Crystal	Symmetry	Theory	Result
wurtzite gallium nitride	P6₃mc, hexagonal	DFT (r2SCAN)	temperature derivative of the valence band maximum energy at 300 K without thermal expansion 0.14 meV/K; fixed-lattice zero-point renormalisation of the valence band edge 104 meV; electron–phonon renormalisation of the valence band maximum at 300 K with fixed lattice parameters 129 meV
2H-tungsten disulfide	P6₃/mmc, hexagonal	DFT (r2SCAN)	temperature derivative of the valence band maximum energy at 300 K without thermal expansion -0.01 meV/K; fixed-lattice zero-point renormalisation of the valence band edge 0.00 meV; electron–phonon renormalisation of the valence band maximum at 300 K with fixed lattice parameters -2 meV
orthorhombic calcium tantalum oxynitride	Pmc2₁, orthorhombic	DFT (r2SCAN)	fixed-lattice dE_CBM/dT at 300 K -0.04 meV/K; zero-point renormalization of the conduction band minimum at fixed lattice parameters -123 meV; CBM renormalization at 300 K without thermal expansion -125 meV
tetragonal AgCuCdSiS₄	I4̄, tetragonal	DFT (r2SCAN)	temperature derivative of the valence band maximum energy at 300 K without thermal expansion 0.10 meV/K; fixed-lattice zero-point renormalisation of the valence band edge 42 meV; electron–phonon renormalisation of the valence band maximum at 300 K with fixed lattice parameters 58 meV
zinc-blende boron phosphide	F4̄3m, cubic	DFT (r2SCAN)	fixed-lattice dE_CBM/dT at 300 K -0.07 meV/K; zero-point renormalization of the conduction band minimum at fixed lattice parameters -48 meV; CBM renormalization at 300 K without thermal expansion -57 meV
monoclinic CaSc₂Se₄	P2/m, monoclinic	DFT (r2SCAN)	temperature derivative of the valence band maximum energy at 300 K without thermal expansion 0.13 meV/K; fixed-lattice zero-point renormalisation of the valence band edge 42 meV; electron–phonon renormalisation of the valence band maximum at 300 K with fixed lattice parameters 64 meV
perovskite SrBiO₃	-	DFT (r2SCAN)	temperature derivative of the valence band maximum energy at 300 K without thermal expansion 0.16 meV/K; fixed-lattice zero-point renormalisation of the valence band edge 144 meV; electron–phonon renormalisation of the valence band maximum at 300 K with fixed lattice parameters 160 meV
rhombohedral BiMg₂InO₆	R3, rhombohedral	DFT (r2SCAN)	fixed-lattice dE_CBM/dT at 300 K -0.20 meV/K; zero-point renormalization of the conduction band minimum at fixed lattice parameters -115 meV; CBM renormalization at 300 K without thermal expansion -144 meV
MgZnO2	Pna21	DFT (r2SCAN)	fixed-lattice dE_CBM/dT at 300 K -0.21 meV/K; zero-point renormalization of the conduction band minimum at fixed lattice parameters -124 meV; CBM renormalization at 300 K without thermal expansion -158 meV
CaZnP	C2/m	DFT (r2SCAN)	temperature derivative of the valence band maximum energy at 300 K without thermal expansion 0.06 meV/K; fixed-lattice zero-point renormalisation of the valence band edge 31 meV; electron–phonon renormalisation of the valence band maximum at 300 K with fixed lattice parameters 39 meV
monoclinic AgCd₂GaSe₂S₂	Cm, monoclinic	DFT (r2SCAN)	fixed-lattice dE_CBM/dT at 300 K -0.11 meV/K; zero-point renormalization of the conduction band minimum at fixed lattice parameters -28 meV; CBM renormalization at 300 K without thermal expansion -49 meV
LaRhO3	Pnma	DFT (r2SCAN)	fixed-lattice dE_CBM/dT at 300 K -0.21 meV/K; zero-point renormalization of the conduction band minimum at fixed lattice parameters -83 meV; CBM renormalization at 300 K without thermal expansion -124 meV